Simulation summary

Within r2SCAN on HSE06 geometries, the Mg(Al)-Mg(Al) associate in α-Al2O3 (charge -1, spin 1/2, about C1 symmetry, nucleus: O with 2 Al at 1.83 to 1.95 Å and 2 Mg at 2.02 to 2.29 Å, with the most spin) (remark: in a test radical the isotropic part was over 25% off the all-electron value) is found to have an isotropic ¹⁷O hyperfine constant A_iso of -77.0 MHz and a ¹⁷O anisotropic HFCC A_aniso (A∥ = A_iso + 2A_aniso) of -98.3 MHz.
Within DD-PBE0 on HSE06 geometries, Si on Hf's site next to interstitial H in HfZrO4 (space group Pc) (polar orthorhombic phase, Hf and Zr in alternate (001) planes, charge 0, spin 1/2, about C1 symmetry, nucleus: O with 1 Si at 1.64 Å, 1 Hf at 2.12 Å and 1 Zr at 2.26 Å, 1.64 Å from the atom with the most spin) (remark: this charge is never the stable one) is found to have an isotropic ¹⁷O hyperfine constant A_iso of -26.5 MHz, a ¹⁷O anisotropic HFCC A_aniso (A∥ = A_iso + 2A_aniso) of -5.77 MHz, a ¹⁷O quadrupolar coupling constant C_Q of 3.17 MHz and an integrated spin magnetization in the atom's Voronoi volume of 0.033 electrons.